Formula; Case; Method; Remark; Result
Mo(110) (clean surface); "C atom (bonded to H and 2 C, and to Mo of the surface; C-C 1.43 to 1.45 Å, C-surface Mo 2.20 Å; one of 2 alike) of intact adsorbed pyridine, coverage 0.89 × 10¹⁴ cm⁻²"; r²SCAN ΔSCF on r²SCAN+rVV10 geometries; not checked against measurements; "core-level C 1s binding-energy shift (relative to C bonded to H and 2 C in gaseous pyridine, 1.39 and 1.39 Å from its heavy neighbours, after adding the adsorbate-free surface's work function) -2.09 eV; initial-state part of the C 1s shift (relative to C bonded to H and 2 C in gaseous pyridine, 1.39 and 1.39 Å from its heavy neighbours, after adding the adsorbate-free surface's work function) 0.90 eV; final-state (screening) part of the C 1s shift (relative to C bonded to H and 2 C in gaseous pyridine, 1.39 and 1.39 Å from its heavy neighbours, after adding the adsorbate-free surface's work function) -2.99 eV"
bare W(110); "C atom (in C5H16NSi2; bonded to 3 H and Si; one of 5 alike) of reacted SiMe3(NHSiMe3) (split into C5H16NSi2 (on W) and CH3 (on W)), coverage 0.88 per nm²"; RPBE ΔSCF on r²SCAN+rVV10 geometries; "not checked against measurements; other products may be lower"; core-level C 1s binding-energy shift (relative to C bonded to 3 H and Si in gaseous SiMe3(NHSiMe3), after adding the adsorbate-free surface's work function) -0.99 eV
OH-terminated α-cristobalite SiO2(101) bearing 4.9 single Si–OH groups per square nanometer; "C atom (in C2H6Al; bonded to 3 H and Al; one of 2 alike) of the adsorbed product of the step O-SiMe3* + AlMe3 → O-AlMe2* + SiMe4 (earlier: SiMe3(NMe2) binds at O-H and loses NMe2 as HNMe2), coverage 0.61 × 10¹⁴ cm⁻²"; HSE06 ΔSCF on r²SCAN+rVV10 geometries; "not checked against measurements; the product may have lower forms"; C 1s CLS (reference: C bonded to 3 H and Al in TMAl gas) -0.36 eV
O/TiN(111) (1 ML in bulk-continuation N sites, 1/3 of the O present as OH); "C atom (in C4H8O; bonded to H, C and O, and to O of the surface) of reacted butanal (turned into C4H9O2 (with OH from the slab, on Ti)), coverage 1.08 × 10¹⁴ cm⁻²"; PBEsol ΔSCF on r²SCAN+rVV10 geometries; "not checked against measurements; an idealized termination; other products may be lower"; core-level C 1s binding-energy shift (relative to C bonded to H, O and C in gaseous butanal, after adding the adsorbate-free surface's work function) -2.57 eV
bare NiSi (010) substrate (Pnma axes, b < a, c); "C atom (bonded to H, 2 C and Co; one of 2 alike) of intact adsorbed CoCp(CO)2, coverage 0.89 × 10¹⁴ cm⁻²"; PBEsol ΔSCF on r²SCAN+rVV10 geometries; "not checked against measurements; the thin slab distorts; the surface is metastable, as it has a lower form; partly dissociated, with a bond stretched by over 18%; a bond of the surface opens"; core-level C 1s binding-energy shift (relative to C bonded to H, 2 C and Co in gaseous CoCp(CO)2, after adding the adsorbate-free surface's work function) -2.10 eV
Si(100)-(2×1), with one OH and one H on each dimer, and every OH on the same side of the row; "C atom (in C12H33HfN4; bonded to 3 H and C; C-C 1.51 Å) of reacted Hf(NEtMe)4 (turned into C12H33HfN4 (with H from the slab, on O)), coverage 0.42 per nm²"; r²SCAN ΔSCF on r²SCAN+rVV10 geometries; "not checked against measurements; other products may be lower"; "C 1s photoelectron peak shift on the binding-energy scale, taking C bonded to 3 H and one C in vapor-phase TEMAH as zero -0.36 eV; initial-state part of the C 1s shift (relative to C bonded to 3 H and C in gaseous Hf(NEtMe)4) 0.78 eV; final-state (screening) part of the C 1s shift (relative to C bonded to 3 H and C in gaseous Hf(NEtMe)4) -1.14 eV"
monoclinic ZrO2(-111) hydroxylated to 4.5 bridged OH groups/nm²; "C atom (in C4H9S; bonded to 2 H and 2 C; one of 2 alike) of reacted BuSH (split into C4H9S (on Zr) and H (on O)), coverage 0.75 × 10¹⁴ cm⁻²"; r²SCAN ΔSCF on r²SCAN+rVV10 geometries; "not checked against measurements; other products may be lower"; "core-level C 1s binding-energy shift (relative to C bonded to 2 H and 2 C in gaseous BuSH, 1.52 and 1.53 Å from its heavy neighbours) -1.49 eV; initial-state part of the C 1s shift (relative to C bonded to 2 H and 2 C in gaseous BuSH, 1.52 and 1.53 Å from its heavy neighbours) -0.28 eV; final-state (screening) part of the C 1s shift (relative to C bonded to 2 H and 2 C in gaseous BuSH, 1.52 and 1.53 Å from its heavy neighbours) -1.21 eV"
Ru(0001)-(2×2) with 0.25 ML of O in hcp sites; C atom (bonded to H, O and C, and to Ru of the surface) of intact adsorbed butanal, coverage 0.99 × 10¹⁴ cm⁻²; r²SCAN ΔSCF on r²SCAN+rVV10 geometries; not checked against measurements; "core-level C 1s binding-energy shift (relative to C bonded to H, O and C in gaseous butanal, after adding the adsorbate-free surface's work function) -3.95 eV; initial-state part of the C 1s shift (relative to C bonded to H, O and C in gaseous butanal, after adding the adsorbate-free surface's work function) 0.06 eV; final-state (screening) part of the C 1s shift (relative to C bonded to H, O and C in gaseous butanal, after adding the adsorbate-free surface's work function) -4.01 eV"
clean (110) surface of RuAl; "C atom (in CO; bonded to O, and to 2 Ru and Al of the surface) of reacted Mo(CO)6 (split into C5MoO5 (on Al and Ru) and CO (on Al and Ru)), coverage 1.00 × 10¹⁴ cm⁻²"; r²SCAN ΔSCF on r²SCAN+rVV10 geometries; "not checked against measurements; other products may be lower"; "C 1s core-level shift (work function of the adsorbate-free surface added) with respect to C bound to O and Mo in gaseous molybdenum hexacarbonyl -3.16 eV; initial-state part of the C 1s shift (relative to C bonded to O and Mo in gaseous hexacarbonylmolybdenum, after adding the adsorbate-free surface's work function) -0.36 eV; final-state (screening) part of the C 1s shift (relative to C bonded to O and Mo in gaseous hexacarbonylmolybdenum, after adding the adsorbate-free surface's work function) -2.80 eV"
Co(0001) (clean surface); C atom (bonded to H and 2 C, and to 2 Co of the surface) of intact adsorbed acetylacetone (enol), coverage 1.19 × 10¹⁴ cm⁻²; RPBE ΔSCF on r²SCAN+rVV10 geometries; not checked against measurements; core-level C 1s binding-energy shift (relative to C bonded to H and 2 C in gaseous Hacac, after adding the adsorbate-free surface's work function) -0.75 eV
amorphous InGaZnO4 with 6.9 OH per nm²; "C atom (bonded to 3 H and N; one of 6 alike) of intact adsorbed HfCp(NMe2)3, coverage 0.86 per nm²"; r²SCAN ΔSCF on r²SCAN+rVV10 geometries; "not checked against measurements; one small patch, and a learned potential made the glass; the surface is metastable, as it has a lower form"; "C 1s binding energy shift vs. C bound to 3 H and N in HfCp(NMe2)3 vapor -0.37 eV; ΔBE_initial(C 1s) vs. C bonded to 3 H and N in HfCp(NMe2)3(g) 0.50 eV; C 1s XPS shift, final-state part (ref. C bonded to 3 H and 1 N in HfCp(NMe2)3 gas) -0.87 eV"
monoclinic hafnium oxide; H in an interstitial position next to a C-on-O substitution, charge +1, on the O site with 3 Hf at 2.04 to 2.14 Å, atom: C with 1 H at 1.09 Å, 1 O at 1.53 Å and 3 Hf at 2.18 to 2.84 Å, part of the defect; r²SCAN ΔSCF; such values missed their lab check; "C 1s BE shift referenced to the C_i defect with charge +4 -8.52 eV; C 1s initial-state CLS vs. C_i (q = +4) -7.64 eV; final-state contribution to the C 1s core-level shift relative to interstitial C in charge state +4 -0.88 eV"
diamond (carbon); Ru substitutional, charge 0, atom: C with 3 C at 1.51 Å and 1 Ru at 1.81 Å, 1.8 Å from the defect; HSE06 ΔSCF on r²SCAN geometries; such values missed their lab check; C 1s binding energy shift with respect to the pristine bulk -1.31 eV
bare Rh(111); "C atom (in C5H5; bonded to H and 2 C, and to Rh of the surface; one of 5 alike) of the adsorbed product of the step RuCp2 → Ru(C5H5)* + C5H5*, coverage 1.01 per nm²"; PBEsol ΔSCF on r²SCAN+rVV10 geometries; "not checked against measurements; the product may have lower forms"; C 1s CLS (reference: C bonded to H, 2 C and Ru in RuCp2 gas, adsorbate-free surface WF added) -0.62 eV
Cu(111) (clean surface); "C atom (bonded to H and 2 C, and to Cu of the surface; one of 2 alike) of intact adsorbed benzaldehyde, coverage 1.14 × 10¹⁴ cm⁻²"; r²SCAN ΔSCF on r²SCAN+rVV10 geometries; not checked against measurements; "core-level C 1s binding-energy shift (relative to C bonded to H and 2 C in gaseous benzaldehyde, 1.38 and 1.39 Å from its heavy neighbours, after adding the adsorbate-free surface's work function) -1.41 eV; initial-state part of the C 1s shift (relative to C bonded to H and 2 C in gaseous benzaldehyde, 1.38 and 1.39 Å from its heavy neighbours, after adding the adsorbate-free surface's work function) 1.45 eV; final-state (screening) part of the C 1s shift (relative to C bonded to H and 2 C in gaseous benzaldehyde, 1.38 and 1.39 Å from its heavy neighbours, after adding the adsorbate-free surface's work function) -2.86 eV"
amorphous Al2O3 with 7.2 F per nm²; "C atom (bonded to 3 H and N; one of 2 alike) of intact adsorbed SiMe3(NMe2), coverage 0.90 per nm²"; HSE06 ΔSCF on r²SCAN+rVV10 geometries; "not checked against measurements; one small patch, and a learned potential made the glass; the surface is metastable, as it has a lower form; a bond of the surface opens"; shift in carbon 1s binding energy from its value for C bonded to 3 H and one N in N,N-dimethyltrimethylsilylamine vapour 0.96 eV
bare NiAl(110); "C atom (bonded to 3 H and Al; one of 2 alike) of intact adsorbed AlHMe2, coverage 1.08 per nm²"; RPBE ΔSCF on r²SCAN+rVV10 geometries; "not checked against measurements; partly dissociated, with a bond stretched by over 18%"; core-level C 1s binding-energy shift (relative to C bonded to 3 H and Al in gaseous AlHMe2, after adding the adsorbate-free surface's work function) -2.01 eV
nitrided SiO2/4H-SiC (polar faces); "C atom (bonded to 1 H at 1.10 Å and 3 Si at 1.92 to 1.96 Å; bonded to the added H; 3.9 Å into the 4H-SiC from the interface at the Si face (0001) of 4H-SiC) at interstitial H (charge +1; 4.5 Å into the 4H-SiC from the interface at the Si face (0001) of 4H-SiC) in a stack"; r²SCAN ΔSCF on HSE06 geometries; "atoms' shifts narrowly missed their lab check; one small model of the interface"; XPS binding-energy shift of C 1s from the same atom's defect-free value 1.78 eV
4H-silicon carbide; H in an interstitial position next to an O-on-C substitution, 4H polytype, charge +1, on the C site with 4 Si at 1.88 to 1.90 Å, atom: C with 4 Si at 1.88 to 1.93 Å, 3.1 Å from the defect; PBEsol ΔSCF on r²SCAN geometries; such values missed their lab check; "C 1s BE shift referenced to the same crystallographic site in the pristine host 0.65 eV; C 1s XPS chemical shift vs. the mean of all carbon sites in the defect-free crystal 0.63 eV"
Ir(111) (clean surface); "C atom (in C14H17Ru; bonded to H and C, and to 2 Ir of the surface) of reacted Ru(EtCp)2 (split into C14H17Ru (on Ir) and H (on Ir)), coverage 0.98 × 10¹⁴ cm⁻²"; RPBE ΔSCF on r²SCAN+rVV10 geometries; "not checked against measurements; other products may be lower"; EB(C 1s) + Φ(adsorbate-free surface) − EB(C 1s of C bonded to H, 2 C and Ru in gaseous Ru(EtCp)2, heavy neighbors at 1.43, 1.43 and 2.18 Å) -0.62 eV
bare CoSi2(111), ending in a Si-Co-Si trilayer; "C atom (bonded to H and 2 C; one of 5 alike) of intact adsorbed MgCp2, coverage 0.91 per nm²"; r²SCAN ΔSCF on r²SCAN+rVV10 geometries; "not checked against measurements; partly dissociated, with a bond stretched by over 18%"; "core-level C 1s binding-energy shift (relative to C bonded to H, 2 C and Mg in gaseous MgCp2, after adding the adsorbate-free surface's work function) -0.58 eV; initial-state part of the C 1s shift (relative to C bonded to H, 2 C and Mg in gaseous MgCp2, after adding the adsorbate-free surface's work function) 2.01 eV; final-state (screening) part of the C 1s shift (relative to C bonded to H, 2 C and Mg in gaseous MgCp2, after adding the adsorbate-free surface's work function) -2.59 eV"
clean (10-10) surface of AlN; "C atom (bonded to H and 2 C; C-C 1.38 to 1.39 Å; one of 2 alike) of intact adsorbed pyridine, coverage 1.08 × 10¹⁴ cm⁻²"; HSE06 ΔSCF on r²SCAN+rVV10 geometries; "not checked against measurements; less sure, as electrons probably drifted into a level that the hole pulls down"; core-level C 1s binding-energy shift (relative to C bonded to H and 2 C in gaseous pyridine, 1.39 and 1.39 Å from its heavy neighbours) 0.24 eV
clean (110) surface of InP; C atom (bonded to 2 O and C) of intact adsorbed acetic acid, coverage 0.68 × 10¹⁴ cm⁻²; r²SCAN ΔSCF on r²SCAN+rVV10 geometries; "not checked against measurements; less sure, as electrons probably drifted into a level that the hole pulls down"; "C 1s BE shift (reference: C attached to C and 2 O in AcOH vapor) -1.59 eV; C 1s BE shift due to final-state effects (ref. C bound to 2 O and C in AcOH vapour) -3.03 eV"
bare C54-phase TiSi2(001); "C atom (in C4F5; bonded to F and 2 C) of reacted octafluorocyclobutane (split into F (on Ti), C4F5 (on Ti) and 2 × F (on Si and Ti)), coverage 0.64 × 10¹⁴ cm⁻²"; RPBE ΔSCF on r²SCAN+rVV10 geometries; "not checked against measurements; the thin slab distorts; the surface is metastable, as it has a lower form; other products may be lower"; core-level C 1s binding-energy shift (relative to C bonded to 2 F and 2 C in gaseous C4F8, after adding the adsorbate-free surface's work function) -7.26 eV